Calculated properties

titanium dichloride (TiCl2) [Fm-3m] by DFT (PBEsol) => crystal density 3.441 g/cc, average nearest-neighbor distance 2.650 Å, lattice constant a 6.120 Å, average Cl-site bond length (10 nearest neighbors) 2.896 Å [measured: TiCl2 (P-3m1): density = 3.1 g/cm³]
Pb3SSe2 [Immm] by DFT-LDA => VRH shear modulus G 34.67 GPa, VRH Young's modulus 87.43 GPa, polycrystalline Poisson's ratio ν (Hill average) 0.261, polycrystalline longitudinal sound velocity 3.535 km/s, polycrystalline shear wave velocity 2.010 km/s, Debye characteristic temperature from elastic data 224.1 K
TiSiC2 [P3m1] by PBE0 => calculated E_gap 2.3 eV
ordered Mg0.5Zn0.5Te [P3m1] by HSE06@PBE => calculated E_gap 2.1 eV